Calculated properties

Crystal; Symmetry; Case; Method; Result
strontium palladium copper antimonide Sr2PdCu4Sb3; C222, no. 21; As replacing Sb (4-fold site), substitution level 1/9; r2SCAN; density of states N(E) averaged over approximately EF ± 0.4 eV 0.281 states/eV per atom
barium copper oxide BaCu2O3; P2/m, no. 10; -; BLYP; density of states N(E) averaged over approximately EF ± 0.4 eV 0.336 states/eV per atom
chromium tantalum carbide CrTaC2; R-3m, no. 166; -; PBEsol+SOC; "density of states N(E) averaged over approximately EF ± 0.4 eV 0.575 states/eV per atom; max. atomic spin moment ms 1.704 μ_B; maximum absolute local orbital moment 0.021 μ_B"
lithium calcium zirconium arsenide Li2CaZrAs4; P4mm, no. 99; -; PBEsol; density of states N(E) averaged over approximately EF ± 0.4 eV 0.260 states/eV per atom